DFT results

crystal & case & method & remark & shift in electron barrier height (positive if the EWF increases) [eV] \\
\hline
O on N's site in a stack of amorphous HfO2 between TiN(111) electrodes with 5.2 more O per nm² & 3.6 Å inside the electrode from interface 1, at a site bonded to 6 Ti, 8.6×10¹³ per cm² & LAK & one site in one model; only its sign was checked against measurements & -0.01 \\